{"compound": "reaction MoCp(CO)2(NO)(g) + 3/2 HCHO(g) → Mo(s) + 3/2 C2H2(g) + HCN(g) + 9/2 CO(g) + 2 H2(g)", "method": "ωB97M-V with measured sublimation enthalpies", "remark": "this method missed its lab check", "reaction enthalpy at 298 K [eV]": 3.21}
{"compound": "reaction TiCpCl3(g) + 7/2 SiH3N(CH3)2(g) → TiSi2(s) + 7/2 CH3NCH2(g) + 3/2 SiCl2(g) + 5/2 C2H2(g) + 7 H2(g)", "method": "ωB97M-V with measured sublimation enthalpies and rev-vdW-DF2's formation energy of the solid", "remark": "this method missed its lab check", "reaction enthalpy at 298 K [eV]": 11.47}
{"compound": "reaction 8/3 Ti(CH3)Cl3(g) + 8/3 [Al(CH3)2Cl]2(g) → TiAl2(s) + 5/3 TiCl4(g) + 10/3 Al(CH3)Cl2(g) + 10 CH3(g)", "method": "ωB97M(2) with measured sublimation enthalpies and rev-vdW-DF2's formation energy of the solid", "remark": "the same calculation in ωB97M-V missed its lab check", "reaction enthalpy at 298 K [eV]": 19.86}
{"compound": "the reaction Ni(EtCp)2(g) + 28 O3(g) → Ni(s) + 14 CO2(g) + 9 H2(g) + 28 O2(g)", "method": "ωB97M(2) with measured sublimation enthalpies", "remark": "the same calculation in ωB97M-V missed its lab check", "reaction enthalpy at 298 K [eV]": -109.34}
{"compound": "the reaction 3/2 ScCp2Cl(g) → Sc(s) + 1/2 ScCl3(g) + 15/2 C2H2(g)", "method": "ωB97M(2) with measured sublimation enthalpies", "remark": "the same calculation in ωB97M-V missed its lab check", "reaction enthalpy at 298 K [eV]": 18.72}
{"compound": "overall reaction 5 Ti(CH3)Cl3(g) + 27 SiHCl3(g) → Ti5Si3(s) + 24 SiCl4(g) + 11 H2(g) + 5 CH4(g)", "method": "ωB97M-V with measured sublimation enthalpies and rev-vdW-DF2's formation energy of the solid", "remark": "this method missed its lab check", "reaction enthalpy at 298 K [eV]": -7.27}
{"compound": "reaction Ir(hfac)(CO)2(g) + 15/2 H2O2(g) → Ir(s) + 7 CO2(g) + 5 H2O(g) + 6 HF(g)", "system": "hfac: hexafluoroacetylacetonate", "method": "CCSD(T) with measured sublimation enthalpies", "reaction enthalpy at 298 K [eV]": -27.80}
{"compound": "gas–solid reaction CoH(PF3)4(g) + 2 SiH3N(CH3)2(g) → CoSi2(s) + 2 HN(CH3)2(g) + 4 PF3(g) + 5/2 H2(g), written per CoH(PF3)4 molecule", "method": "ωB97M(2) with measured sublimation enthalpies and rev-vdW-DF2's formation energy of the solid", "remark": "the same calculation in ωB97M-V missed its lab check", "reaction enthalpy at 298 K [eV]": 2.97}
{"compound": "reaction 1/3 [CuCl]3(g) + 1/2 SiH4(g) → Cu(s) + 1/2 SiCl2(g) + H2(g)", "method": "ωB97M-V with measured sublimation enthalpies", "remark": "this method missed its lab check", "reaction enthalpy at 298 K [eV]": -0.13}
{"compound": "reaction Ni(dmap)2(g) + 5/3 Al(CH3)3(g) → NiAl(s) + 2/3 AlH2(dmap)(g) + 4/3 CH3N(CH3)CH2C(CH3)O(g) + 5 CH3(g)", "system": "dmap: 1-dimethylamino-2-propoxide", "method": "CCSD(T) with measured sublimation enthalpies and rev-vdW-DF2's formation energy of the solid", "reaction enthalpy at 298 K [eV]": 7.42}
{"compound": "reaction Ta(N(CH3)2)5(g) + 2 SiH3N(CH3)2(g) → TaSi2(s) + 7 CH3NCH2(g) + 13/2 H2(g)", "method": "ωB97M-V with measured sublimation enthalpies and rev-vdW-DF2's formation energy of the solid", "remark": "this method missed its lab check", "reaction enthalpy at 298 K [eV]": 7.23}
{"compound": "reaction 2 Ni(dmap)2(g) + 9/2 [AlH(CH3)2]2(g) → Ni2Al3(s) + 6 Al(CH3)3(g) + 4 CH3N(CH3)CH2C(CH3)O(g) + 13/2 H2(g)", "system": "dmap: 1-dimethylamino-2-propoxide", "method": "ωB97M-V with measured sublimation enthalpies and rev-vdW-DF2's formation energy of the solid", "remark": "this method missed its lab check", "reaction enthalpy at 298 K [eV]": 1.06}
{"compound": "reaction Ru(PhEt)(chd)(g) + 7 N2H4(g) → Ru(s) + 14 HCN(g) + 16 H2(g)", "system": "PhEt: ethylbenzene, chd: 1,3-cyclohexadiene", "method": "ωB97M(2) with measured sublimation enthalpies", "remark": "the same calculation in ωB97M-V missed its lab check", "reaction enthalpy at 298 K [eV]": 11.21}
{"compound": "reaction Cu(hfac)(vtms)(g) + [AlCl3]2(g) + 2 H2(g) → CuAl(s) + Al(hfac)Cl2(g) + vtms(g) + 4 HCl(g)", "system": "hfac: hexafluoroacetylacetonate, vtms: vinyltrimethylsilane, SiC5H12", "method": "ωB97M(2) with measured sublimation enthalpies and rev-vdW-DF2's formation energy of the solid", "remark": "the same calculation in ωB97M-V missed its lab check", "reaction enthalpy at 298 K [eV]": 3.29}
{"compound": "reaction Ni(CH2CHCH2)2(g) + 2 SiH2I2(g) → NiSi(s) + SiI4(g) + 2 C2H4(g) + C2H2(g) + 2 H2(g)", "method": "ωB97M-V with measured sublimation enthalpies and rev-vdW-DF2's formation energy of the solid", "remark": "this method missed its lab check", "reaction enthalpy at 298 K [eV]": -0.20}
{"compound": "reaction Sc(Me-amd)3(g) + SiHCl3(g) → ScSi(s) + 4 C2H2(g) + 4 HCN(g) + 13/2 H2(g) + N2(g) + 3 HCl(g)", "system": "Me-amd: N,N'-dimethylacetamidinate", "method": "ωB97M-V with measured sublimation enthalpies and rev-vdW-DF2's formation energy of the solid", "remark": "this method missed its lab check", "reaction enthalpy at 298 K [eV]": 20.16}